Calculated properties

the reaction Ru(hfac)2(CO)2* → Ru(hfac)(CO)2* + hfac* on Ru(0001) precovered with 5.0 O per nm² (1.59 nm² cell, hfac: hexafluoroacetylacetonate) was studied in RPBE//rev-vdW-DF2 (remark: the barrier may be too high, as the path starts above the reactants' lowest state; the clean surface was searched harder than the layer; DFT didn't follow the whole path; the clean surface's value is doubtful; it binds differently on the clean surface), where its transition-state destabilization relative to the clean surface, both energies referenced to the gas (positive = less stable) equals 1.63 eV.
Within ωB97M-V/SMD//B3LYP-D4, water attack that cleaves the Ti–N bond of the oxidized titanium nitride surface model TiF3-NHTi(OH)3 in an aqueous medium (neat H₂O, hydrolytic route, 3 added explicit H₂O) (remark: this method missed its lab check; includes the metal's uptake of water; the metal may hold too few waters; forms with a further bridge, which can be much lower, were left out) is found to have a G(reactant complex) − G(separated reactants) at 25 °C of -87.0 kJ mol⁻¹, a Gibbs energy of activation Δ‡G from separated reactants (titanium–nitrogen bond cleavage, T = 25 °C) of -56.6 kJ mol⁻¹ and a product-complex free energy at 25 °C, referenced to the free reactants of -142.6 kJ mol⁻¹.
gaseous MgBr (name: magnesium monobromide) was studied in binary-encounter-Bethe (BEB) theory on Hartree-Fock orbitals with an ωB97M-V threshold (remark: this method missed its lab check), where its peak value of the total electron ionisation cross-section Q_ion equals 7.92 Å².
Within hybrid DFT (HSE06), Ru_Si in 4H-SiC (P63mc) (4H polytype, charge +1, spin 1/2, on the hexagonal site of Si, about C1 symmetry, nucleus: Si with 4 C at 1.87 to 1.92 Å, 3.1 Å from the atom with the most spin) (remark: sensitive to the k-mesh) is found to have a N↑ − N↓ in the atom's Voronoi cell of 0.018 electrons, a net s-electron spin within the atom's projector augmented-wave sphere of 0.004 electrons, a spin-up minus spin-down p occupation in the atom's PAW sphere of 0.011 electrons and a d-orbital spin population in the atom's PAW sphere of 0.002 electrons.
gaseous ZnO (name: zinc monoxide) was studied in binary-encounter-Bethe (BEB) theory on G0W0 levels//ωB97X-D3(BJ) (remark: this method missed its lab check; spin-contaminated), where its peak value of the total electron ionisation cross-section Q_ion equals 5.02 Å².
The Be_Ga-Ga_As associate in GaAs (q = -1) was studied in DFT (r2SCAN), where its Bader charge on a single Ga atom at 1.6 Å from the defect centre equals 0.06 e, its mean Bader charge on 3 As atoms at 2.9 Å from the defect centre equals -1.02 e, its mean Bader charge on 3 Ga atoms at 3.1 Å from the defect centre equals 0.43 e, its mean Bader charge on 2 Ga atoms at 4.1 Å from the defect centre equals 0.67 e, its mean Bader charge on 3 As atoms at 4.3 Å from the defect centre equals -0.67 e and its mean Bader charge on 3 Ga atoms at 4.9 Å from the defect centre equals 0.65 e.
Within r2SCAN molecular dynamics, the recoil ejection of SiCl from the surface of (101)-oriented α-cristobalite SiO2 with surface chlorine at an areal density of 4.9 × 10¹⁴ cm⁻² (SiCl with 3 Si-O bonds to the surface given 39.05 eV of translational energy straight out along the normal, its Si starting 1.88 Å under the highest atom, single run in a 1.63 nm² cell at 0 K) is found to have a displacement of the most displaced slab atom as the departing SiCl clears the surface of 0.72 Å.
CO(ads) on Rh(100) (slab cell with a surface area of 1.16 nm²) was studied in rev-vdW-DF2 (remark: a forced packing, past saturation), where its Φ at 15.5 adsorbates per nm² equals 7.06 eV and its Δq_Bader per adsorbate (mean, negative for electron gain) at 15.5 nm⁻² equals -0.13 e.
a 4-layer GaS stack with AbbA BaaB AccA CaaC stacking (stacking notation starts at the bottom, capitals mark anions) was studied in DFT (LDA) (remark: not checked against measurements), where its Ev vs. top-surface vacuum level equals -5.832 eV and its energy of the conduction band bottom with the top-side vacuum level set to zero equals -4.217 eV.
The Ba_Hf-N_O associate in monoclinic HfO2 (charge-state-specific ground-state geometry) was studied in hybrid DFT (HSE06) (remark: not checked against measurements), where its trap level Et − Ev (+2/+3) equals 1.27 eV, its ∂(ε(+3/+2) − E_VBM)/∂P equals -16 meV/GPa and its d(EC − ET)/dp, +3/+2 level equals 16 meV/GPa.
An In atom (bonded to 6 O; to 5 O without the defect; 3.80 Å from the defect) at an O vacancy (charge +2; the missing O was bonded to 1 In, 1 Ga and 1 Zn; nearest metals Zn at 1.7 Å, Ga at 1.9 Å, In at 2.3 Å, Ga at 3.5 Å and Ga at 3.8 Å) in amorphous 2:3:1 indium-gallium-zinc oxide was studied in DFT (r2SCAN) (remark: not checked against measurements; a learned potential made the glass; without the cell's charged background, about 0.2 eV higher per unit of positive charge; with the core hole its sign may differ), where its In 1s XPS binding energy shift (initial-state approximation) referenced to the mean of all In sites in the defect-free film equals -0.24 eV and its initial-state chemical shift of the In 1s XPS binding energy from the same atom's defect-free value equals 0.05 eV.
the reaction ScCl3* + SiH3* → ScCl2* + SiH3Cl* on Sc/Si-terminated ScSi(010) (axes c < a < b) was studied in RPBE//rev-vdW-DF2 (remark: no saddle was found on the path), where its barrier along the proposed path, relative to the separately adsorbed reactants equals 2.39 eV.
Within DFT (r2SCAN), N on Ge's site with added H near the interface of pseudomorphic Si0.5Ge0.5 on Si(001) (Si0.5Ge0.5 side of interface 1, d = 3.1 Å) (remark: one site in one model; the passivant doesn't stay bonded at the defect; not checked against measurements) is found to have a binding energy Eb referenced to an isolated H atom, positive for a bound state, with the defect charge unchanged at 0 of 2.63 eV, a binding energy of H in the p-type limit (EF at the Si0.5Ge0.5 VBM, free-atom reference, positive if bound) of 2.63 eV and an energy released on binding a free H atom with the Fermi level in the middle of the Si0.5Ge0.5 band gap of 2.55 eV.
The recoil ejection of N from the surface of N-modified Cu(111) (1.5 N nm⁻² added to the bare surface) (outermost surface N, 3-fold coordinated to Cu, kicked straight out along the normal, lateral cell area 0.66 nm², 0 K) was studied in r2SCAN molecular dynamics (remark: this method missed its lab check on differences between elements' cohesive energies; from the kinematics of one elastic head-on hit from behind, so not a sputtering threshold), where its lowest helium-ion bombardment energy capable of producing the threshold recoil equals 5.33 eV, its lowest neon-ion bombardment energy capable of producing the threshold recoil equals 3.81 eV, its lowest argon-ion bombardment energy capable of producing the threshold recoil equals 4.80 eV, its lowest krypton-ion bombardment energy capable of producing the threshold recoil equals 7.51 eV, its lowest xenon-ion bombardment energy capable of producing the threshold recoil equals 10.6 eV and its minimum incident electron energy to transfer the threshold recoil energy equals 23.0 keV.
the reaction Ti(N(CH3)2)Cl2* → Ti(N(CH3)2)Cl* + Cl* on Si/Ti-terminated Ti5Si3(0001) was studied in harmonic transition-state theory on r2SCAN+rVV10//rev-vdW-DF2 (remark: the same calculation in rev-vdW-DF2 missed its lab check on barriers; run without spin, with rev-vdW-DF2's change with spin added; the program warned about an electronic state), where its log10 kf(200 °C) in s⁻¹ equals 7.8, its log10 kf(300 °C) in s⁻¹ equals 8.6, its log10 kf(400 °C) in s⁻¹ equals 9.2 and its base-10 logarithm of the per-site reverse rate constant in s⁻¹ at 300 °C and unit coverages equals 4.7.
Within HSE06 on r2SCAN geometries, an O atom (bonded to 3 In; to 4 In without the defect; 3.31 Å from the defect) at an O vacancy with one H 2.7 Å away (charge -1; as H on metal; the missing O was bonded to 4 In; the metals nearest to the vacant site are In at 1.9 Å, In at 2.3 Å, In at 2.6 Å, In at 2.7 Å and In at 2.8 Å) in amorphous 3:1:1 indium-gallium-zinc oxide (remark: such values missed their lab check; a learned potential made the glass; it may ionize in a larger cell; metals trap two of the electrons, and in HSE06 such forms are almost never as stable as charge +1) is found to have a ¹⁷O quadrupolar coupling constant C_Q of 4.34 MHz.